{"compound": "InZn2La", "space_group": "Pmma, #51", "method": "DFT-r2SCAN", "lattice constant a [Å]": 5.382, "lattice constant b [Å]": 4.276, "lattice constant c [Å]": 7.751}
{"compound": "Ta5Mo", "space_group": "P4/mmm", "method": "DFT-r2SCAN", "lattice constant a [Å]": 3.262, "lattice constant c [Å]": 9.906}